{"compound": "TaFeIr2", "space_group": "P4/mmm", "method": "r2SCAN", "net magnetic moment [μB/atom]": 0.0}